- a Si dangling bond (backed by three N) with added H near the interface of Si3N4 on GaN(1-100), 5.0 Å into the amorphous Si3N4 from interface 2: r2SCAN (remark: one site in one model; a lower structure may be missing; a form with H as a separate proton is probably lower; not checked against measurements) binding energy (positive if bound) relative to interstitial H 4.6 Å into the amorphous Si3N4 (Fermi level at the VBM of GaN) -4.12 eV, binding energy (positive if bound) relative to interstitial H 4.6 Å into the amorphous Si3N4 (Fermi level at mid-gap of GaN) -1.76 eV